DFT results

Compound  Symmetry  Case  Method  Remark  Result
triclinic NdCr19O48  #1  -  r2SCAN+U  4f moments left out  net magnetization 0.0 μ_B/atom
chalcopyrite-type LiPN2  -  temperature: 300  HSE06  -  c-axis lattice thermal conductivity at room temperature from the Boltzmann transport equation with HSE06 46.11 W m⁻¹ K⁻¹